Pt5Au (P4/mmm), (001) plane strained biaxially by +2.4%, remaining dimensions unchanged
functional: SevenNet-0 (machine-learned potential)
lowest optical-branch frequency at the BZ center (negative for an imaginary mode): 30.75 1/cm

Mg2CdSe2Te (Cmc21), uniaxial [100] strain of -3%
functional: r²SCAN
longest center-to-vertex distance in the Mg coordination polyhedron: 2.775 angstrom
avg. transverse strain εT: 0.982 %

CsRbCd2P2 (P4mm)
functional: HSE
formation enthalpy: -0.4 eV per atom

Na2SnCd2Te4 (C2/m)
functional: HSE
formation enthalpy: -0.6 eV per atom